Crystal  Symmetry  Functional  ΔH_f [eV per atom]
TbDyO₂CN₂  P3m1, no. 156  r²SCAN  -2.4
OsNF₃  Cmcm, no. 63  r²SCAN+rVV10  -1.4
BaSrCa2  Cmcm  r²SCAN  0.0
MnV₃Zr₂  R3̄m, no. 166  r²SCAN  -0.1
Ca3PuN4  P2/c  r²SCAN  -1.3
ZnZrMgSc  P4mm, no. 99  r²SCAN  -0.2
PdAg₃Br₇  Cm, no. 8  r²SCAN+rVV10  -0.3
Sc3Ag8  C2/m  r²SCAN  -0.2
CdCuBr₄  P2₁/c, no. 14  r²SCAN+rVV10  -0.7
RhLa₃Te₂  I4/mmm, no. 139  r²SCAN+rVV10  -1.4
Rh₂Ba₃  R3̄, no. 148  r²SCAN  -0.2
SrCdBiI  R-3m  r²SCAN+rVV10  -1.0
MgRhCuZn  Pmmm  r²SCAN  -0.3
PdBa₃Sb₂  Pnma, no. 62  r²SCAN+rVV10  -1.2
LaB₃F₁₂  P6₃/m, no. 176  r²SCAN  -3.4
AlRh₅  Cmmm, no. 65  r²SCAN  -0.3
In₂TlI₃  P2₁/m, no. 11  r²SCAN+rVV10  -0.6
C₁₂H₁₁BrN₂O  P1̄, no. 2  r²SCAN+rVV10  0.0
SnPd₂Mg₂  P4/mbm, no. 127  r²SCAN  -0.6
CrGa₃Mg₂S₈  R3̄m, no. 166  r²SCAN  -1.0
TlIn5Se7  P21/m  r²SCAN+rVV10  -0.7
Sn₃ZnIr₄La₂  P4̄m2, no. 115  r²SCAN  -0.6
BaSeCl  Immm, no. 71  r²SCAN+rVV10  -2.3
NiMgP₂O₇  P2₁/c, no. 14  r²SCAN+U  -2.5